First-principles data

HSE06 hybrid DFT gives a Si dangling bond (backed by three C) near the interface of Al2O3 on 4H-SiC(0001) (0.9 Å into the 4H-SiC from interface 1, the Si face, (0001), of 4H-SiC against Al2O3, total charge -1, reaction: among the atoms of Si-H + H in a bond of the channel, a step that breaks C-H, Si-H, O-Al and Al-O and forms Si-C, Si-H, O-Al, Al-O, Al-H, Al-O, O-Al and Al-H) (remark: one path at one site in one model; not checked against measurements) an energy of the initial state relative to the neutral dangling bond alone, H2 in the gas and an electron at the conduction edge of 4H-SiC of 1.40 eV and an energy of the final state relative to the neutral dangling bond alone, H2 in the gas and an electron at the conduction edge of 4H-SiC of -1.05 eV.